Calculated properties

Within r²SCAN+rVV10, wurtzite AlN with Li on 16.7% of the cation sites and P on 16.7% of the cation sites (stress-free, one quasi-random Al32Li8P8N48 cell) is found to have a Q$_{Bader}$(Al), mean of 2.50 e, a Q$_{Bader}$(Li), mean of 0.87 e, a Q$_{Bader}$(P), mean of 3.45 e and a Q$_{Bader}$(N), mean of -2.38 e.
Within scalar-relativistic PBE0, an isolated K⁰–Cu⁰ atom pair (lowest electronic state found, head-on collision, vs. center-of-mass energy) (remark: not checked against measurements) is found to have a distance of closest approach at 1 eV of 1.879 Å, a distance of closest approach at 3 eV of 1.697 Å, a distance of closest approach at 10 eV of 1.440 Å, a distance of closest approach at 30 eV of 1.197 Å, a distance of closest approach at 100 eV of 0.925 Å and a distance of closest approach at 300 eV of 0.704 Å.